Calculated properties

| compound | symmetry | case | method | remark | top zone-centre optical mode [cm-1] |
|---|---|---|---|---|---|
| B19 IrW | - | -0.75% (010) biaxial strain | vdW-DF2 | without LO-TO splitting | 171 |
| CuPt-ordered InAlP2 | R3m | -2% biaxial strain in the (0001) plane | PBEsol | without LO-TO splitting | 424 |
| AgGaSe4Zn2 | I-42m | under uniaxial strain of +1.2% in the [110] direction | HSE06 | without LO-TO splitting | 249 |
| Ca2Ga4Sr | Immm | - | PBEsol | doubtful: the k-mesh, or the interpolation on it, may be too coarse; without LO-TO splitting | 213 |
| SrCaSSe | R3m | - | PBEsol | without LO-TO splitting | 234 |
| HfNi2Pt | P4/mmm | in the unit cell of HfPtPd2 | BEEF-vdW | without LO-TO splitting | 146 |
| Cl6INa | R-3 | - | PET-MAD-S 1.6+D3(BJ) (machine-learned potential) | without LO-TO splitting | 280 |
| MnP-type WP | Pnma | - | GAM | without LO-TO splitting | 473 |
| I5KNa4 | R-3m | - | r2SCAN | without LO-TO splitting | 167 |
| Al3PtRu2 | Cmmm | - | PBEsol | without LO-TO splitting | 353 |
| FeLaMnSi2 | I-4m2 | - | r2SCAN | without LO-TO splitting | 326 |
| La4Pd2Zn2BC | I4/mmm | +2.4% uniaxial strain along [100], other dimensions held | PET-MAD-S 1.6 (machine-learned potential) | without LO-TO splitting | 753 |
| Be2CaN2 | I4/mcm | - | PBEsol | without LO-TO splitting | 1113 |
| SO3 | P21/c | +3% biaxial strain in the (010) plane, other dimensions held | r2SCAN+D3(BJ) | without LO-TO splitting | 1524 |
| Ag4NiRh | Pmmm | - | SevenNet-0 (machine-learned potential) | without LO-TO splitting | 192 |
| AlGaO3 | P21/m | in the unit cell of ScAlO3 | PBEsol | without LO-TO splitting | 728 |